{"compound": "Ga on As's site near the interface of pseudomorphic Al0.25Ga0.75As on GaAs(001)", "system": "4.9 Å into the Al0.25Ga0.75As from interface 1, at a site bonded to 1 Al + 3 Ga", "method": "TASK", "remark": "one site in one model; shallow levels aren't counted", "equilibrium charge state with E_F = E_VBM of GaAs [e]": 0.00, "most stable defect charge when the Fermi energy is at the bottom of the GaAs conduction band [e]": -2}
{"compound": "an As dangling bond (backed by two Ga) near the interface of Al2O3 on As-terminated GaAs(001)", "system": "0.7 Å into the GaAs from interface 1, the upper As-terminated (001) face of GaAs against Al2O3", "method": "DFT-HSE06", "remark": "one site in one model; shallow levels aren't counted", "equilibrium charge state with E_F = E_VBM of GaAs [e]": 1, "most stable defect charge when the Fermi energy is at the bottom of the GaAs conduction band [e]": -1}